According to r²SCAN, Ca2Au4Al3Sn in P-4m2 has a wavelength (dip in reflectance) of 400 nm and a reflectance (dip in reflectance) of 48 %.
According to r²SCAN, Zr5Ir2In4 in Pbam has a mean Bader basin volume (Zr) of 16.0 Å³, a mean Bader basin volume (Ir) of 25.0 Å³ and a mean Bader basin volume (In) of 24.5 Å³.
At the r²SCAN level, CaPdAuGe in P4/nmm shows an interband ε2 (0.5 eV) of 48, an interband ε2 (0.75 eV) of 33, an interband ε2 (1 eV) of 26, an interband ε2 (1.25 eV) of 20, an interband ε2 (1.5 eV) of 12 and an interband ε2 (2 eV) of 11.
According to r²SCAN+rVV10 shifted to the HSE06 gap, Mg4MnTe5 in I-4, tetragonal has an onset of direct absorption at 1 per μm of 3.44 eV, a computed onset above band gap of 0.16 eV, an onset of direct absorption at 10 per μm of 4.12 eV, a direct absorption at 589 nm of 0.00 per μm and an efficiency of an ideal solar cell 0.5 μm thick by direct absorption of 1.7 %.
At the r²SCAN level, Hf4WZn3 in P4/mmm, tetragonal shows a reflectance (450 nm) of 48 %, a reflectance (550 nm) of 51 %, a reflectance (633 nm) of 51 % and a reflectance (650 nm) of 51 %.
According to r²SCAN, AlLaPt in P-62m, hexagonal has a mean interband ε2 from 800 to 2500 nm of 35.
At the r²SCAN+rVV10 level, C16H12F3N3O3S in P-1, triclinic shows a field gradient Vzz (S) of 3.23 ×10²¹ V/m², a field gradient's asymmetry (S) of 0.16, a quadrupole coupling size (S) of 5.42 MHz and a highest NQR line (S) of 2.72 MHz.
At the r²SCAN level, AuC2SY4 in P-6m2, hexagonal shows a colour CIELAB (L*) of 73, a colour CIELAB (a*) of -6, a colour CIELAB (b*) of -3 and a colour CIELAB (C*) of 6.
At the r²SCAN level, La4TiO4Se4 in C2/m shows an elastic constant (C44) of 40.5 GPa, an elastic constant (C55) of 30.8 GPa, an elastic constant (C66) of 32.6 GPa, an elastic constant (C15) of 6.0 GPa, an elastic constant (C25) of -1.7 GPa and an elastic constant (C35) of 14.5 GPa.
According to r²SCAN, AgAu2Sc2 in P4/mbm, tetragonal has a field gradient Vzz (Sc) of 2.89 ×10²¹ V/m², a field gradient's asymmetry (Sc) of 0.50, a quadrupole coupling size (Sc) of 15.4 MHz, a highest NQR line (Sc) of 3.20 MHz, a field gradient Vzz (Ag) of 12.8 ×10²¹ V/m² and a field gradient's asymmetry (Ag) of 0.00.
At the r²SCAN level, B2Ba2O5 in Immm, orthorhombic shows a hole mass (along c) of 1.2 m_e, a hole mass (along b) of 1.8 m_e and a hole mass (along a) of 7.7 m_e.
According to r²SCAN, Ni3Te4 in C2/m, monoclinic has an interband ε2 (3 eV) of 9.4 and an interband ε2 (5 eV) of 5.8.
At the r²SCAN level, Fe2GePd8 in C2/m, monoclinic shows a site moments (Fe) of 3.49 μB.
According to r²SCAN, RuZr3 in P4/mmm, tetragonal has a permittivity at 633 nm (ε1) of 3.3 and a permittivity at 633 nm (ε2) of 24.
At the r²SCAN level, CuY3Zn in Cmcm, orthorhombic shows an electrons per atom (filled shells, Y 4d) of 2.3, a band centre from the Fermi level (filled shells, Y 4d) of -1.55 eV, an electrons per atom (filled shells, Cu 3d) of 9.7, a band centre from the Fermi level (filled shells, Cu 3d) of -3.08 eV, an electrons per atom (filled shells, Zn 3d) of 9.9 and a band centre from the Fermi level (filled shells, Zn 3d) of -7.31 eV.
According to HSE, AlAsNiPd4 in P4/mmm, tetragonal has a computed band gap of 0.0 eV.